{"compound": "ZnHf₄InC₂", "space_group": "P6̄m2", "method": "r2SCAN", "density [g/cm³]": 11.24, "mean distance to the nearest neighbour [Å]": 2.460, "lattice constant a [Å]": 3.286, "lattice constant c [Å]": 14.50, "mean distance from the Zn site to its 12 nearest neighbours [Å]": 3.125}
{"compound": "Zr₂MnVPt₄", "space_group": "Cmmm", "method": "PBEsol+DMFT", "calculated band gap [eV]": 0.00}
{"compound": "WVSi₄", "space_group": "P4/nmm", "method": "PBEsol", "density of states within about 0.4 eV of the Fermi level [states/eV per atom]": 0.302, "shear modulus (Hill average) [GPa]": 171.7, "Young's modulus (Hill average) [GPa]": 403.9, "elastic constant C11 [GPa]": 340.5, "elastic constant C12 [GPa]": 160.7, "elastic constant C13 [GPa]": 96.34}
{"compound": "Sc₂RuNi", "space_group": "P4/mmm", "system": "at 20 GPa", "method": "vdW-DF3-opt2", "remark": "doubtful", "density of states within about 0.2 eV of the Fermi level [states/eV per atom]": 0.398, "mean Fermi velocity [10⁵ m/s]": 4.055}
{"compound": "Ta₅Pd₂", "space_group": "I4/mmm", "system": "+0.8% biaxial strain in the (001) plane", "method": "r2SCAN", "lowest optical phonon at the zone centre (negative if imaginary) [cm⁻¹]": 66.67}
{"compound": "Li₃NbV₂Co₃Al₃", "space_group": "Imm2", "method": "HSE06", "mean distance from V to its 8 nearest neighbours [Å]": 2.474}
{"compound": "CaLaPd₂As₂", "space_group": "P3̄m1", "method": "SevenNet-0 (machine-learned potential)", "lowest optical phonon at the zone centre (negative if imaginary) [cm⁻¹]": 55.25}
{"compound": "Sc₂MnAgC", "space_group": "P4/mmm", "system": "+1% uniaxial strain along [001]", "method": "r2SCAN", "volume [Å³ per atom]": 16.4}